DFT results

HSE06 predicts that Ac3Ga2CrO9 (P-3m1) has a computed VBM–CBM gap of 4.61 eV.